Calculated properties

With r²SCAN-D4//ωB97X-D3(BJ), we obtain for the gas-phase formation of Mo(CH2CHCH2)3(CH3O) and CH3CHCH2 from Mo(CH2CHCH2)4 and CH3OH by protonolysis (remark: the same calculation in ωB97M-V missed its lab check on activation energies) an enthalpic barrier at 298 K from infinitely separated reactants along the singlet reaction path of 39.7 kJ/mol.
With HSE06 ΔSCF on r²SCAN geometries, we obtain for a hydroxyl's O at interstitial H (charge +1) in amorphous In-Ga-Zn-O (In:Ga:Zn = 4:1:1) (remark: a learned potential made the glass; some sites aren't minima in HSE06; some sites include a lasting rearrangement of the glass) a 1σ spread of the O 1s core-level binding-energy shift over 30 sites of 0.42 eV.
With binary-encounter-Bethe (BEB) theory on G0W0 levels//ωB97X-D3(BJ), we obtain for gaseous MgHEt (name: ethylhydridomagnesium) (remark: not checked against measurements) an electron impact energy at maximum σ_ion of 60 eV.
With r²SCAN + a Boltzmann size-effect model, we obtain for niobium boride (Nb3B4) [No. 71] ((100) single crystal, in-plane transport perpendicular to [010], fully diffuse surface scattering (p = 0)) (remark: not checked against measurements; its bulk resistivity comes from a calculation that missed its lab check) an electrical resistivity at T = 295 K for a square cross-section interconnect line with 5 nm width of 35.0 micro-ohm cm, an electrical resistivity at T = 295 K for a square cross-section interconnect line with 10 nm width of 23.1 micro-ohm cm and an electrical resistivity at T = 295 K for a square cross-section interconnect line with 20 nm width of 17.1 micro-ohm cm.
Calculations on the reaction Si-O + H2S → Si-SH + H-O of one molecule with one Si-O bond in fluorosilicate glass (SiOF) with 7% F (modelled as Si36F8O68) (at one 1.63 Å bond picked for a low product, with the attacked Si bonded to 4 O, and the leaving O to 2 Si at an angle of 128° to the bond) with r²SCAN+rVV10 (remark: barely checked against measurements; the glass is a bond-switching model; probably about 0.2 eV too low, to judge by coupled cluster on molecules) yield a relative TS energy ΔETS (w.r.t. the gas-phase reactant and guest-free glass) of 2.80 eV and an ETS − E(lowest state of the molecule beside the bond) of 2.79 eV.
Calculations on splitting of Hf(HF)NF3* into HfNF3* + HF* on the mixed hafnium/nitrogen-terminated HfN(100) surface with RPBE//rev-vdW-DF2 (remark: freeing the products takes more than this barrier; a reactant or product has no intact minimum) yield an activation barrier relative to the adsorbed reactant of 0.31 eV.
With HSE06 on r²SCAN geometries, we obtain for an O atom (bonded to 4 Zn; 1.95 Å from the defect) at an O vacancy (charge +2; the missing O was bonded to 1 Ga and 2 Zn; nearest metals Zn at 2.1 Å, Zn at 2.1 Å, Ga at 2.5 Å, Zn at 2.9 Å and Zn at 3.3 Å) in amorphous Ga-Zn oxide (Ga:Zn = 1:2) (remark: such values missed their lab check; a learned potential made the glass; includes a lasting rearrangement of the glass) an oxygen-17 quadrupolar coupling C_Q of -2.04 MHz.
With r2SCAN, we obtain for a Ga atom (bonded to 5 O; 3.87 Å from the defect) at an O vacancy holding one H (charge +1; as H on metal; the missing O was bonded to 1 In and 2 Ga; nearest metals Ga at 1.7 Å, Ga at 1.8 Å, In at 2.6 Å, Ga at 3.3 Å and In at 3.7 Å) in a-InGaO (In:Ga = 1:5) (remark: such values missed their lab check; a learned potential made the glass) a C_Q(⁷¹Ga) of 15.1 MHz and an EFG asymmetry parameter η of 0.21.
Calculations on an adatom of Sb on free-standing monolayer GaSe with HSE06 (remark: such sites, shapes and spins missed their lab check) yield a net spin magnetic moment (q = -1) of 0.0 Bohr magnetons, a Sb–Se bond length to the nearest neighbor (q = -1) of 2.55 Å and a Bader charge of the Sb atom in charge state -1 of -0.01 e.
With PBEsol, we obtain for the band of the O-H stretch of OH bonded to Si (one mode per cell) at the reacting site before the step Mg-O-H* + HfCl4 → Mg-O-HfCl3* + HCl (earlier: MgCp2 binds at O-H and loses Cp as CpH, then H2O replaces the grafted group's Cp with OH, releasing CpH) on α-cristobalite SiO2(101) slab bearing 4.9 single silanols (≡Si-OH) per square nanometer of surface (1.6 nm² per periodic cell) (remark: not checked against measurements; other bonds also changed, which the equation doesn't show) an IIR per cell (E ⊥ surface) of 2.4 km/mol.
Calculations on the nickel interstitial (Ni_{i}) in S3SeZn4 [No. 215] (atomically ordered alloy) with HSE06 (remark: a lower state may be missing; this method missed its lab check on levels) yield a ZPL for capture of a valence-band hole (initial charge state 0) of 2.15 eV, a lattice relaxation energy for hole capture by the 0 charge state of 0.50 eV, an average phonon energy for hole capture in charge state 0 of 23 meV, a lower-bound estimate of the Huang–Rhys parameter S for hole trapping in charge state 0 of 21.8, a classical hole capture barrier from the configuration coordinate diagram (initial charge 0) of 1.34 eV and an Eem (radiative h⁺ capture, initial charge 0) of 1.65 eV.
With r²SCAN+rVV10 with HSE06 band edges, we obtain for the platinum interstitial (Pt_{i}) in zinc-blende cadmium telluride (μ_Pt = 0 eV referenced to elemental Pt) (remark: a lower state may be missing; not checked against measurements) an E_f(q = +2, EF = E_VBM) of 1.08 eV, an E_f(q = +1, EF = E_VBM) of 1.06 eV, an E_f(q = 0, EF = E_VBM) of 1.51 eV and an E_form (EF at midgap) of 1.51 eV.